* GeN₂PV₄ [P6̄m2, No. 187]: PET-OMat-S (machine-learned potential) average volume per atom 11 Å³/atom
* RbPtO6Br [P312], on the lattice of RbPtO6I: r2SCAN+D3(BJ)-ATM wavenumber of the lowest-lying optical phonon at the Brillouin zone centre (negative if imaginary) 65.20 cm-1, relative permittivity ε_r (electronic contribution, averaged over directions) 4.998, n_∞ (orientational average) 2.236
* rubidium potassium mercury telluride (RbKHgTe) [F4̄3m, No. 216]: HSE theoretical smallest direct gap 2.473 eV
* HfCuCd intermetallic [P4/nmm, No. 129]: HSE E_form 0.2 eV/atom